DFT results

[r2SCAN+rVV10] vacuum-separated HfO2 (210) slab containing 8 cation planes and constructed from the antipolar orthorhombic structure (space group Pbca), reference cell for hkl: 10.0 × 5.2 × 5.0 Å, adsorbate loading per face: 6 H2O per 73 Å² (remark: not checked against measurements): surface relaxation of the metal-layer spacing d_1,2 compared with the bulk crystal (first layer outermost, mean of both surfaces) = 2.5 %, surface relaxation of the metal-layer spacing d_2,3 compared with the bulk crystal (first layer outermost, mean of both surfaces) = -1.4 %, surface relaxation of the metal-layer spacing d_3,4 compared with the bulk crystal (first layer outermost, mean of both surfaces) = 1.4 %, surface relaxation of the metal-layer spacing d_4,5 compared with the bulk crystal (first layer outermost, mean of both surfaces) = -0.6 %
[r2SCAN+rVV10] freestanding (-111)-oriented monoclinic Hf0.5Zr0.5O2 (P21/c) thin film with a thickness of 5 cation layers, Hf/Zr/Hf/Zr plane sequence, 4 O replaced per side per 44 Å² cell, with 2 F for every O removed (remark: not checked against measurements): expansion (+) or contraction (−) of the 1–2 cation layer spacing relative to bulk (numbering starts at the face with the higher vacuum level) = 5.1 %, expansion (+) or contraction (−) of the 2–3 cation layer spacing relative to bulk (numbering starts at the face with the higher vacuum level) = 0.3 %, expansion (+) or contraction (−) of the 3–4 cation layer spacing relative to bulk (numbering starts at the face with the higher vacuum level) = 0.3 %
[r2SCAN+rVV10] a free-standing (10-10) film of 9 cation layers cut from α (corundum, R-3c) Ga2O3, indexed on a 5.0 × 5.0 × 13.4 Å cell, bare (remark: this method missed its lab check): surface relaxation of the metal-layer spacing d_1,2 compared with the bulk crystal (first layer outermost, mean of both surfaces) = -21.8 %, surface relaxation of the metal-layer spacing d_2,3 compared with the bulk crystal (first layer outermost, mean of both surfaces) = 13.4 %, surface relaxation of the metal-layer spacing d_3,4 compared with the bulk crystal (first layer outermost, mean of both surfaces) = -4.5 %, surface relaxation of the metal-layer spacing d_4,5 compared with the bulk crystal (first layer outermost, mean of both surfaces) = 1.2 %
[r2SCAN+rVV10] vacuum-separated ZrO2 (001) slab containing 6 cation planes and constructed from the antipolar orthorhombic structure (space group Pbca), hkl for a 10.1 × 5.3 × 5.1 Å cell, ε_biax = +3%, bare (remark: this method missed its lab check; it may have no barrier to the lower form; only metastable): surface relaxation of the metal-layer spacing d_1,2 compared with the bulk crystal (first layer outermost, mean of both surfaces) = 1.4 %, surface relaxation of the metal-layer spacing d_2,3 compared with the bulk crystal (first layer outermost, mean of both surfaces) = 2.2 %, surface relaxation of the metal-layer spacing d_3,4 compared with the bulk crystal (first layer outermost, mean of both surfaces) = 2.0 %
[r2SCAN+rVV10] substrate-free film of 2 cation layers cut parallel to (100) from crystalline SnO2 of the α-PbO2 structure type (Pbcn), indexed with a = 4.7 Å, b = 5.7 Å, c = 5.2 Å, no adsorbates (remark: this method missed its lab check): surface relaxation of the metal-layer spacing d_1,2 compared with the bulk crystal (first layer outermost, mean of both surfaces) = -4.1 %